DFT results

- NbWCr2 in Fm-3m: r2SCAN m(Nb) -0.21 μ_B, m(W) -0.27 μ_B, m(Cr) 0.61 μ_B
- Cs8AmO6 in R-3: HSE06 calculated Eg (direct) 1.75 eV